With HSE06 ΔSCF on r2SCAN geometries, we obtain for the H$_\text{i}$-H$_\text{i}$ complex in Cu$_{2}$O (#224) (charge 0, atom: Cu with 1 H at 1.56 Å, 1 O at 1.86 Å and 1 Cu at 2.44 Å, 1.6 Å from the defect) (remark: such values missed their lab check, which had only other elements) a Cu 2p binding energy shift with respect to the pristine bulk of 0.56 eV.